| Crystal | Space group | Case | Functional | Remark | Result |
|---|---|---|---|---|---|
| bixbyite Y$_2$O$_3$ | - | hafnium-vacancy pair (Hf$_{Y}$–V$_{Y}$), S = 1/2 center of charge -1 and roughly C1 symmetry, on one Y site coordinated by 6 O at 2.28 Å on average and another by 6 O at 2.28 Å on average | PBEsol on HSE06 geometries | this charge is never the stable one | net spin on all the Hf atoms 0.00 electrons; net spin on all the O atoms 1.02 electrons; net spin on all the Y atoms -0.02 electrons |
| hafnium oxide HfO$_2$ | Pca2$_1$, orthorhombic | lanthanum-magnesium pair (La$_{Hf}$–Mg$_{Hf}$), spin-1/2 center with charge 0 and roughly C1 symmetry | r²SCAN on HSE06 geometries | the electron may be partly the host's own | net spin on all the Hf atoms -0.03 electrons; net spin on all the La atoms 0.00 electrons; net spin on all the Mg atoms 0.00 electrons; net spin on all the O atoms 1.03 electrons |